First-principles data

* interstitial hydrogen near the interface between amorphous La2O3 and the underlying amorphous SiO2, 1.6 Å from interface 2 in a-La2O3, coordinated by 1 La and 1 O in the +1 charge state and by 3 La in the -1 charge state: TASK (remark: one site in one model; a metastable level in HSE06; the H stays a proton, with its electrons on the stack's own atoms; the same calculation in HSE06 missed its lab check) E_t − E_v (+1/0), a-La2O3 3.89 eV, E_t − E_v (0/-1), a-La2O3 1.34 eV